Calculations on a C vacancy adjacent to Si-site As in 4H-SiC (space group P6₃mc, no. 186) (4H polytype, charge 0, spin 1/2, on the hexagonal site of Si and the quasi-cubic site of C, about Cs symmetry, nucleus: C with 4 Si at 1.87 to 1.90 Å, 1.88 Å from the atom with the most spin, mean of 2 alike) with hybrid DFT (HSE06) yield a principal ¹³C hyperfine value (smallest in size) of 23.3 MHz, a principal ¹³C hyperfine value (middle in size) of 23.7 MHz, a principal ¹³C hyperfine value (largest in size) of 34.0 MHz and a core-polarization part of the isotropic ¹³C hyperfine coupling of -2.76 MHz.